{"formula": "Ta-substituted rutile GeO2 (P42/mnm) ([Ta] = 1.5×10²¹ cm⁻³, 4.17% of Ge sites)", "case": "regularly spaced neutral dopants, constrained to the pristine r2SCAN cell, no SO coupling", "xc": "TASK on r2SCAN geometries", "remark": "not checked against measurements", "mean energy of the minority-spin Ta d level in the conduction band above the valence band edge [eV]": 6.06, "lowest energy of the minority-spin Ta d-like level lying in the conduction band, measured from the valence-band maximum [eV]": 5.48, "minority-spin Ta d CB-resonance top, E − E_VBM [eV]": 6.76, "filling of the minority-spin CB level with Ta d character [%]": 0.0, "Ta character of the minority-spin Ta d resonance in the conduction band [%]": 58}